Computed values

Y2Nb3Ge4 (Pnma, #62)
functional: r2SCAN
field gradient Vzz (Y): -2.21 ×10²¹ V/m²
field gradient's asymmetry (Y): 0.49

Fr2U3S6 (C2/m, #12)
functional: r2SCAN+rVV10
field gradient Vzz (Fr): -31.3 ×10²¹ V/m²
field gradient's asymmetry (Fr): 0.00